| Compound | Space group | Method | Result |
|---|---|---|---|
| CRe3Sn | No. 221 | GGA-PBEsol | theoretical density 16.42 g/cm3; mean nearest-neighbour distance 2.228 Å; lattice parameter along the a axis 4.116 Å; mean distance between the rhenium site and the 2 closest atoms 2.058 Å |
| Co2Ag2As | Cccm | GGA-PBE | calculated E_CBM − E_VBM over the mesh k-points only (may exceed the true Eg, taken as 0 if below 0.1 eV) 0.00 eV |